Calculated properties

According to HSE06, an N dangling bond bonded to three Ga, close to the interface of SiO2 on polar Al0.25Ga0.75N faces (1.0 Å into the Al0.25Ga0.75N from interface 2, the N face, (000-1), of Al0.25Ga0.75N against SiO2, total charge +1, reaction: N-H + H on an anion → bare N + H2) (remark: one path at one site in one model; not checked against measurements) has an energy of the reaction's starting state measured from an isolated uncharged dangling bond, H2 in vacuum and a hole at the Al0.25Ga0.75N valence-band top of -5.08 eV. At the HISS level, an N dangling bond (backed by three Al) near the interface of Al2O3 on Al0.25Ga0.75N(0001) (1.1 Å into the Al0.25Ga0.75N from interface 2, the N face, (000-1), of Al0.25Ga0.75N against Al2O3, total charge +1, reaction: among the atoms of N-H + H on an anion, a step that breaks N-H, Al-O and O-H and forms N-H and O-H) (remark: one path at one site in one model; not checked against measurements) shows an energy of the reaction's starting state measured from an isolated uncharged dangling bond, H2 in vacuum and a hole at the Al0.25Ga0.75N valence-band top of -5.59 eV and an energy of the final state with respect to the bare neutral dangling bond, a free H2 molecule and a hole at the Al0.25Ga0.75N valence band maximum of -4.70 eV. At the HISS level, an N dangling bond bonded to three Ga, close to the interface of Si3N4 on polar Al0.25Ga0.75N faces (0.9 Å into the Al0.25Ga0.75N from interface 2, the N face, (000-1), of Al0.25Ga0.75N against Si3N4, total charge +1, reaction: N-H + H on an anion → bare N + H2) (remark: one path at one site in one model; not checked against measurements) shows an energy of the reaction's starting state measured from an isolated uncharged dangling bond, H2 in vacuum and a hole at the Al0.25Ga0.75N valence-band top of -6.19 eV.